Computed values

Formula	Symmetry	Theory	Remark	Enthalpy of formation [eV atom⁻¹]
Rb2Ag2TiSe4	C222	r2SCAN	-	-1.1
Pb4Ge7C5	Pm	r2SCAN	-	0.6
NbCo3Te4	P-43m	PBEsol	doubtful	0.0
SnPdCa	#14	PBEsol	-	-0.7